First-principles data

compound  case  functional  remark  result
bare Ru(0001) surface  reaction [C2F3O2]* + Ru(tmm)(CO)3 → [C2F3O2]Ru(tmm)(CO)2* + CO (Ru(tmm)(CO)3 = tricarbonyl(trimethylenemethane)ruthenium) at a full inhibitor layer of CF3COOH (bound by CF3COOH → C2O2F3* + ½ H2; 6.3 per nm²), less one molecule per cell,, 1.57 nm² of surface per supercell  r²SCAN+rVV10  an unconfirmed saddle  r‡(Ru–O) for the reacting atoms 2.60 angstrom; r‡(Ru–C) for the reacting atoms 2.82 angstrom
a-SiO₂ with an OH site density of 4.1 sites/nm²  reaction Ru(tmm)(CO)3 → Ru(tmm)(CO)2* + CO (Ru(tmm)(CO)3 = tricarbonyl(trimethylenemethane)ruthenium) at a full inhibitor layer of methanesulfonic acid (bound by MeSO3H + OH* → CH3SO3* + H2O; 3.4 per nm²), less one molecule per cell,, 1.45 nm² of surface per supercell  r²SCAN+rVV10  one patch of a glass that a learned potential made; the slab has a lower form  r‡(Ru–O) for the reacting atoms 3.35 angstrom; r‡(Ru–C) for the reacting atoms 3.41 angstrom
bare TiN(100)  reaction RuO4 → RuO3* + O* at a full inhibitor layer of CF3COOH (bound by CF3COOH → C2O2F3* + ½ H2; 5.6 per nm²), less one molecule per cell,, 1.78 nm² cell  r²SCAN+rVV10  -  r‡(Ru–O) for the reacting atoms 2.66 angstrom; r‡(O–Ti) for the reacting atoms 1.67 angstrom
bare Pt(111) surface  reaction [C6H15O3Si]* + Ru(tmm)(CO)3 → [C6H15O3Si]Ru(tmm)(CO)2* + CO (Ru(tmm)(CO)3 = tricarbonyl(trimethylenemethane)ruthenium) at a full inhibitor layer of trimethoxy(propyl)silane (bound by Si(nPr)(OMe)3 → SiC6H15O3* + ½ H2; 1.8 per nm²), 1.67 nm² of surface per supercell  r²SCAN+rVV10  an unconfirmed saddle  r‡(Ru–O) for the reacting atoms 2.67 angstrom; r‡(Ru–C) for the reacting atoms 2.70 angstrom
a-HfO₂ with an OH site density of 6.7 sites/nm²  reaction [C4H11O3P]* + Ru(tmm)(CO)3 → [C4H11O3P]Ru(tmm)(CO)2* + CO (Ru(tmm)(CO)3 = tricarbonyl(trimethylenemethane)ruthenium) at a full inhibitor layer of butylphosphonic acid (bound by BuPO3H2 + OH* → PC4H10O3* + H2O; 3.3 per nm²), 1.19 nm² of surface per supercell  r²SCAN+rVV10  one patch of a glass that a learned potential made  r‡(Ru–O) for the reacting atoms 2.69 angstrom; r‡(Ru–C) for the reacting atoms 2.83 angstrom
a-Si₃N₄ with an areal density of 4.3 per nm² for NH₂ and 4.3 per nm² for NH  reaction [C2F3O2]* + Ru(tmm)(CO)3 → [C2F3O2]Ru(tmm)(CO)2* + CO (Ru(tmm)(CO)3 = tricarbonyl(trimethylenemethane)ruthenium) at a full inhibitor layer of CF3COOH (bound by CF3COOH + NH2* → C2O2F3* + NH3; 3.4 per nm²), less one molecule per cell,, 1.16 nm² of surface per supercell  r²SCAN+rVV10  an unconfirmed saddle; one patch of a glass that a learned potential made; the slab has a lower form  r‡(Ru–O) for the reacting atoms 2.74 angstrom; r‡(Ru–C) for the reacting atoms 2.87 angstrom